When a 2D sheet of ZrSeHI (2L, parallel, top-layer Se over bottom-layer Zr) is calculated with HSE06+D3, the calculated VBM–CBM gap is 0.93 eV.
We ran PBEsol on Sc2NiPd in #123 (superlattice, 1/1 stacking) and found that its crystallographic density D_x is 6.471 g/cm3, its ⟨d_NN⟩ is 2.750 Å, its length of lattice vector a is 3.168 Å, its c-axis lattice parameter is 6.521 Å, its average distance from Pd to its 8 nearest neighbors is 2.814 Å and its average distance from Ni to its 8 nearest neighbors is 2.728 Å.
When Hf2V4AsP in #12 (superlattice, 2/2 stacking) is calculated with PET-MAD-S 1.6 (machine-learned potential), the E_form is -0.70 eV per atom.
When SmInSe2 in #166 is calculated with HSE06, the calculated VBM–CBM gap is 0.00 eV.
We ran revTPSS on yttrium disulfide in #71 and found that its CBM effective mass is 0.55 m_e.
When ZrTiNi2Pd2 in #35 (superlattice, 2/2 stacking) is calculated with PBEsol, the cell volume per atom is 14.5 Å³ per atom.
We ran PBEsol on Sr2CeZrN4 in #10 (superlattice, 1/1 stacking) (remark: doubtful) and found that its CBM effective mass is 0.33 m_e.
When Fe3Co4Cu in #123 is calculated with MACE-MPA-0 (machine-learned potential), the E_form is 0.02 eV per atom.
When HfZrTi2Se2Te6 in #6 (superlattice, 2/2 stacking) is calculated with r2SCAN+D3(BJ), the electronic density of states near the Fermi level (within about 0.4 eV) is 0.363 states/eV per atom.
We ran PET-MAD-S 1.6 (machine-learned potential) on AgCu2Br4 in #111 and found that its bulk modulus K is 21 GPa.
We ran r2SCAN on Fe4Ti2SiGe in #123 (superlattice, 1/1 stacking) and found that its cell volume per atom is 11.5 Å³ per atom.
We ran revTPSS on Cd4S2SeTe in #82 and found that its harmonic average of the effective mass of holes over crystal directions is 0.248 m_e.
When Ti2In in #63 is calculated with HSE06, the electronic density of states near the Fermi level (within about 0.4 eV) is 0.613 states/eV per atom.
When SrCdBiH in #129 is calculated with r2SCAN (remark: doubtful: two programs disagree under PBEsol), the c-axis lattice parameter is 9.279 Å.
We ran AM05 on V6RhGa in Pm-3 (remark: doubtful: it includes the strain energy of another functional's geometry) and found that its E_form is -0.29 eV per atom.
When YLuTa2N4 in #164 (superlattice, 3/3 stacking) is calculated with AM05, the electronic density of states near the Fermi level (within about 0.4 eV) is 0.042 states/eV per atom.